First-principles data

The (210) surface plane of monoclinic titanium tungsten phosphide (TiW3P4) in Pm was studied in GGA-PBEsol, where its surface energy γ equals 2.09 J/m2. T2-MgAl2C2(10-11) in P-3m1 was studied in r²SCAN, where its surface energy γ equals 1.60 J/m2. tetragonal Mg4Te3Se(100) in P-4m2 was studied in r²SCAN, where its surface energy γ equals 0.40 J/m2. Within r²SCAN, the (010) surface plane of orthorhombic potassium sodium aluminum phosphide (K2NaAlP2) in Ibam is found to have a surface energy γ of 0.19 J/m2. Within r2SCAN+U, the (110) surface plane of monoclinic gallium molybdenum oxide (GaMoO3) in C2/c is found to have a surface energy γ of 1.31 J/m2. Within r2SCAN+rVV10, the (010) surface plane of orthorhombic bismuth gallium oxide (BiGaO3) in Pcca is found to have a surface energy γ of 0.80 J/m2. The (110) surface plane of orthorhombic TaCuAl intermetallic in Amm2 was studied in r²SCAN, where its surface energy γ equals 2.35 J/m2. The (001) surface of Ba2TmCu3O7 in Pmmm was studied in GGA-PBEsol, where its surface energy γ equals 0.65 J/m2. Within r²SCAN, the (01-15) surface plane of rhombohedral indium telluride (In3Te2) in R-3m is found to have a surface energy γ of 0.22 J/m2. Within r²SCAN, the (001) surface of CdSnAsP in I212121 (another cut) (remark: may be polar) is found to have a surface energy γ of 1.06 J/m2. The (001) surface of K2Zn(NH2)4 in P-1 was studied in r2SCAN+rVV10, where its surface energy γ equals 0.22 J/m2. The (111) surface plane of cubic potassium lithium indium fluoride (K2LiInF6) in Fm-3m was studied in r²SCAN, where its surface energy γ equals 0.44 J/m2. Within r²SCAN, the (001) surface plane of tetragonal cadmium zinc sulfide (CdZn3S4) in I-42m is found to have a surface energy γ of 0.71 J/m2. The (100) surface plane of orthorhombic molybdenum oxide (MoO3) in Pbcn was studied in GGA-PBEsol, where its surface energy γ equals 0.50 J/m2. The (10-11) surface of D024 TiPd3 in P63/mmc was studied in r²SCAN, where its surface energy γ equals 1.98 J/m2. The (100) surface plane of orthorhombic calcium zinc oxide (Ca3ZnO) in Cmcm was studied in r²SCAN, where its surface energy γ equals 0.53 J/m2. Within r²SCAN, the (11-20) surface of Zn2In2O5 in R3m is found to have a surface energy γ of 0.94 J/m2. Within r²SCAN, the (210) surface plane of orthorhombic magnesium aluminum silicide (MgAlSi) in Pnma is found to have a surface energy γ of 0.70 J/m2. The (110) surface plane of tetragonal silver zinc aluminum telluride (AgZn2AlTe4) in I-4 was studied in r²SCAN (remark: may be polar), where its surface energy γ equals 0.37 J/m2. Within r²SCAN, the (102) surface plane of tetragonal copper mercury gallium sulfide (CuHg2GaS4) in I-4 is found to have a surface energy γ of 0.39 J/m2. The (001) surface plane of monoclinic Rh5Pt2 intermetallic in C2/m was studied in r²SCAN, where its surface energy γ equals 2.57 J/m2. L12 TaRh3(221) in Pm-3m was studied in r²SCAN, where its surface energy γ equals 2.83 J/m2. Within r²SCAN, the (011) surface plane of monoclinic lithium ruthenium oxide (Li3RuO4) in P2/c is found to have a surface energy γ of 1.07 J/m2. Within r²SCAN, the (14-50) surface plane of rhombohedral Ag6In intermetallic in R-3 is found to have a surface energy γ of 0.86 J/m2.